Simulation summary

formula	space group	system	functional	theoretical E$_g$ [eV]	experiment
La$_2$Zr$_2$O$_7$ (lanthanum zirconate)	Fd$\bar{3}$m	+1.2% biaxial strain in the (111) plane	r2SCAN+SOC	4.51	-
Nb$_8$Re	I4/mmm	at 4 GPa	r2SCAN+rVV10	0.00	-
Li2ZnGeS4	C2	-	PBEsol+D3	2.66	Li2ZnGeS4 (α, orthorhombic): band gap = 4.07 eV
BiNbO$_4$ (bismuth niobate)	Cmc2$_1$	-	WC	2.29	BiNbO4 (phase not stated): band gap = 3.5 eV
Eu$_2$O$_2$S	P$\bar{3}$m1	-	LDA (VWN)	0.00	-
YCo$_3$B$_2$	P6/mmm	-	PBEsol+DMFT	0.00	band gap = 0 eV (a metal, no gap)
ZrAgGe	P4/nmm	-	DFT (r2SCAN)	0.00	-
ZrTiPd$_2$Cu$_2$Al$_2$	P$\bar{4}$m2	+2.25% uniaxial strain along [001], other dimensions held	r2SCAN-L	0.00	-